DFT results

We ran HSE06 on r²SCAN geometries on an O atom (bonded to 1 In and 3 Zn; 3.97 Å from the defect) at interstitial H (charge +1; as a hydroxyl; nearest metals Ga at 2.3 Å, Zn at 2.4 Å, Zn at 2.6 Å, In at 2.8 Å and In at 2.8 Å) in InGaZnO₄ in the amorphous phase (remark: such values missed their lab check; a learned potential made the glass; includes a lasting rearrangement of the glass) and found that its ¹⁷O C_Q is 4.91 MHz.

We ran HSE06 on r²SCAN+rVV10 geometries on the 180° domain wall on (10-10) in wurtzite InN (the zigzag inversion boundary IDB*) (remark: not checked against measurements; small changes of the gap are unreliable) and found that its calculated energy gap (of a single domain, on the supercell's k-mesh) is 0.72 eV, its calculated energy gap (with the walls, on the supercell's k-mesh) is 0.75 eV, its upward shift of the valence band top from its single-domain position is 0.00 eV and its conduction band edge energy referenced to the single-domain conduction band edge is 0.03 eV.

When S migration by the interstitial mechanism in W in Im-3m is calculated with RPBE + harmonic transition-state theory on rescaled r²SCAN geometries and vibrations (remark: not checked against measurements; the barrier differs much at the rougher settings that chose the path; most of the impurity would be trapped at vacancies, so a measured diffusivity would be lower), the log10 diffusivity (m²/s, T = 100 °C) is -9.6, the log10 diffusivity (m²/s, T = 400 °C) is -8.5, the log10 diffusivity (m²/s, T = 800 °C) is -8.0, the activation energy for diffusion from the Arrhenius slope at 400 °C is 0.19 eV and the common logarithm of the diffusion frequency factor D₀ in m²/s at 400 °C is -7.1.

When Cu on Ga's site next to a vacancy of As in zinc-blende GaAs in F-43m (in its lowest form at each charge) is calculated with r2SCAN, the algebraically smallest eigenvalue of Pij, the elastic dipole tensor, in the +1 charge state with EF at the valence-band edge (positive if the crystal expands) is 2.5 eV, the intermediate principal value of the elastic dipole tensor (positive = expansive) for charge state +1, Fermi level at the VBM is 7.6 eV and the highest principal component of the elastic dipole tensor, P_max (charge state +1, Fermi level at the valence band maximum, positive for expansion of the host) is 7.6 eV.